According to scalar-relativistic r2SCAN, an isolated neutral Li–Cs atom pair (lowest-lying state found, rV(r)/(Z_1Z_2) in atomic units) (remark: not checked against measurements) has a ratio of the interatomic potential to the unscreened nuclear Coulomb repulsion at 0.35 Å of 0.142, a ratio of the interatomic potential to the unscreened nuclear Coulomb repulsion at 0.4 Å of 0.118, a ratio of the interatomic potential to the unscreened nuclear Coulomb repulsion at 0.45 Å of 0.0996, a ratio of the interatomic potential to the unscreened nuclear Coulomb repulsion at 0.5 Å of 0.0848, a ratio of the interatomic potential to the unscreened nuclear Coulomb repulsion at 0.6 Å of 0.0618 and a ratio of the interatomic potential to the unscreened nuclear Coulomb repulsion at 0.7 Å of 0.0452. At the DD-PBE0 on HSE06 geometries level, a vacant Zn site adjacent to Mg on the Zn site (Va_Zn–Mg_Zn) in B4 zinc monoxide (spin-3/2 center with charge +1, near-Cs symmetry) shows a spin population summed over all Mg atoms of 0.00 electrons, a spin population summed over all O atoms of 2.94 electrons and a spin population summed over all Zn atoms of 0.07 electrons. At the rev-vdW-DF2//r2SCAN+rVV10 level, the etch step *Hf + *OH + HF(g) + H2O(g) → *Hf-F + H2O(g) + H2O(g) (HF turning OH into H2O, with H2O as the proton's relay) on monoclinic HfO2(001) with 7.6 bridging OH nm⁻² (in-plane supercell area: 1.06 nm2) (remark: not checked against measurements; a better way to the gas may need less) shows a combined desorption energy of the two gas-phase products of 1.67 eV. At the HSE06 on r2SCAN geometries level, a Ga atom (bonded to 4 O at 1.79 to 1.94 Å) in a-In–Ga–Zn–O with cation ratio In:Ga:Zn = 4:2:3 (non-defective cell, melt-quench realization 6) (remark: such values missed their lab check; a learned potential made the glass; the sign means little, as η is near 1) shows a ⁷¹Ga quadrupolar coupling constant C_Q of -27.2 MHz.